DFT results

Compound & Space group & Functional & Result \\
\hline
GaPt$_{2}$SiZn$_{4}$ & P$\bar{6}$m2, No. 187 & r²SCAN & atomic volume 15.3 A^3/atom \\
W3Ru3AgAl & Pmm2 & r²SCAN & N(E) within ~0.2 eV of E$_{F}$ 0.891 states/eV per atom \\